When monoclinic CGeSi3 in Cm, no. 8 is calculated with HSE06, the DOS near E_F (about ±0.4 eV) is 0.045 states/eV per atom.
When monoclinic Al5GaSe6 (aluminum gallium selenide) in Cm, no. 8 is calculated with HSE06+D3(BJ), the mean atomic volume is 24 Å³/atom.
When the (100) surface of Rb2N3I in P4/mbm (6.2 Å film) is calculated with HISS, the calculated bandgap is 5.3 eV.
We ran HSE06 on orthorhombic Cd2SSe2TeZn2 in Amm2, no. 38 and found that its calculated bandgap is 1.4 eV.
We ran PET-MAD-S 1.6 (machine-learned potential) on Ga substituting for Sn (site 2 of 3) in Ir5Sn7 in I4mm (1 in 21) and found that its substitutional energy is -0.1 eV.
When hexagonal HfTiSi (hafnium titanium silicide) in P-62m, no. 189 is calculated with PET-OMat-S (machine-learned potential), the c44 is 96.87 GPa, the ν (Hill average) is 0.272, the polycrystalline longitudinal sound velocity is 5.387 km/s, the shear sound speed (polycrystalline) is 3.017 km/s and the Θ_D (elastic) is 386.7 K.
When the (11-20) surface plane of rhombohedral Br2Li4NNa in R-3m, no. 166 (film 9.5 angstroms in thickness) is calculated with r2SCAN, the E_vac − E_VBM is 3.5 eV.
We ran HSE06 on triclinic LaCoN3 (lanthanum cobalt nitride) in P-1, no. 2 and found that its lattice constant a is 4.231 angstrom, its cell length b is 5.392 angstrom, its lattice parameter c is 7.033 angstrom, its volumetric mass density is 5.142 g/cc, its mean nearest-neighbour distance is 1.657 angstrom and its minimum interatomic distance is 1.165 angstrom.